DFT results

When one Ti atom on free-standing pristine monolayer 1H-MoTe2 is calculated with r²SCAN+rVV10 (remark: not checked against measurements; assumes that the spin changes freely), the cross-layer diffusion barrier from the global-minimum site is 3.32 eV.

We ran RPBE on r²SCAN+rVV10 geometries on one Nb atom on free-standing pristine monolayer 1H-MoSe2 (remark: not checked against measurements; assumes that the spin changes freely; a lower state that displaces an atom of the sheet isn't counted) and found that its cross-layer diffusion barrier from the global-minimum site is 1.66 eV.

When V single atom on pristine 1T-phase PtSe₂ monolayer, free-standing is calculated with HSE06+rVV10 on r²SCAN+rVV10 geometries (remark: not checked against measurements), the cross-layer diffusion barrier from the global-minimum site is 1.32 eV.

We ran rev-vdW-DF2 on r²SCAN+rVV10 geometries on GaSe monolayer, free-standing, with one top-side Se point vacancy and one Ru atom (remark: not checked against measurements; the highest hop lies on one face, not in the crossing; assumes that the spin changes freely; leaving the opening costs more) and found that its cross-layer diffusion barrier from the global-minimum site is 5.32 eV.

When Sn single atom on pristine 1T-phase PtSe₂ monolayer, free-standing is calculated with r²SCAN+rVV10 (remark: not checked against measurements), the cross-layer diffusion barrier from the global-minimum site is 2.25 eV.

When one Re atom on defect-free freestanding single-layer InSe is calculated with rev-vdW-DF2 on r²SCAN+rVV10 geometries (remark: not checked against measurements; may not be converged), the cross-layer diffusion barrier from the global-minimum site is 3.28 eV.

When isolated Ta atom on free-standing monolayer 1H-MoS₂ with one Nb-for-Mo substitution is calculated with HSE06+rVV10 on r²SCAN+rVV10 geometries (remark: not checked against measurements; assumes that the spin changes freely; a lower state that displaces an atom of the sheet isn't counted), the cross-layer diffusion barrier from the global-minimum site is 1.84 eV.

When single Mo atom on freestanding pristine monolayer 1H-MoSe₂ is calculated with r²SCAN+rVV10 (remark: not checked against measurements; assumes that the spin changes freely; a lower state that displaces an atom of the sheet isn't counted), the cross-layer diffusion barrier from the global-minimum site is 1.29 eV.

When one Mo atom on free-standing pristine monolayer 1H-WSe2, at 4% biaxial tension is calculated with RPBE on r²SCAN+rVV10 geometries (remark: not checked against measurements; may not be converged; assumes that the spin changes freely), the cross-layer diffusion barrier from the global-minimum site is 2.43 eV.

When single Al atom on freestanding pristine monolayer 1H-MoTe₂ is calculated with r²SCAN+rVV10 (remark: not checked against measurements), the cross-layer diffusion barrier from the global-minimum site is 2.00 eV.

We ran RPBE on r²SCAN+rVV10 geometries on one Ru atom on unsupported monolayer 1H-MoS₂ with a 21.8° tilt boundary of pentagon-heptagon pairs, S-S bonded (remark: not checked against measurements; assumes that the spin changes freely; leaving the opening costs more) and found that its cross-layer diffusion barrier from the global-minimum site is 1.28 eV.

We ran HSE06+rVV10 on r²SCAN+rVV10 geometries on one tungsten atom on an unsupported hexagonal BN monolayer with a 21.8° tilt boundary of five- and seven-membered rings, with N-N bonds (remark: not checked against measurements; the highest hop lies on one face, not in the crossing; assumes that the spin changes freely) and found that its cross-layer diffusion barrier from the global-minimum site is 3.27 eV.

We ran rev-vdW-DF2 on one Rh atom on substrate-free monolayer 1H-TaS₂ with an isolated O_S point defect in the top S sublayer (remark: not checked against measurements) and found that its cross-layer diffusion barrier from the global-minimum site is 3.24 eV.

We ran HSE06+rVV10 on r²SCAN+rVV10 geometries on one manganese atom on an unsupported 1T-phase SnS₂ monolayer with one sulfur vacancy on the upper side (remark: not checked against measurements; assumes that the spin changes freely; a lower state that displaces an atom of the sheet isn't counted) and found that its cross-layer diffusion barrier from the global-minimum site is 2.60 eV.

When one tantalum atom on free-standing monolayer 1H-MoTe₂ with one molybdenum vacancy is calculated with RPBE on r²SCAN+rVV10 geometries (remark: not checked against measurements; leaving the opening costs more), the cross-layer diffusion barrier from the global-minimum site is 7.23 eV.

We ran RPBE on r²SCAN+rVV10 geometries on one chromium atom on an unsupported 1T-phase SnS₂ monolayer with one sulfur vacancy on the upper side (remark: not checked against measurements; a lower state that displaces an atom of the sheet isn't counted) and found that its cross-layer diffusion barrier from the global-minimum site is 1.85 eV.